Computed values

ωB97M-V/SMD//B3LYP-D4 with no outer waters run on aqueous [Mn(C2O4)2(H2O)2]²⁻ ion, distorted octahedral, sextet, ligand bound by 4 carboxyl O; ligand, in any protonation state: oxalate finished: q_IAO(Mn) = 1.43 e, mean intrinsic atomic orbital charge per oxalate ligand = -1.78 e, average intrinsic atomic orbital (IAO) charge per coordinated water molecule = 0.07 e, q_IAO(most positive H) = 0.428 e, Mn atomic spin density = 4.78